Crystal  Space group  System  Theory  Remark  Result
Sr4Cu4SOSe2F4  I4mm, No. 107  -  r2SCAN+D4  doubtful: it includes the strain energy of another functional's geometry  E_form -2.3 eV atom⁻¹
Mg3CdS4  P-43m  Te substituting for S, 1 in 16  r2SCAN+D3(BJ)  -  substitution energy E_sub 1.5 eV
RhAl3  P63/mmc  -  PET-MAD-S 1.6 (machine-learned potential)  -  E_form -0.7 eV atom⁻¹
Zr3Ni4Ge2Si2  Immm, No. 71  -  LDA (VWN)  -  calculated VBM–CBM gap 0.0 eV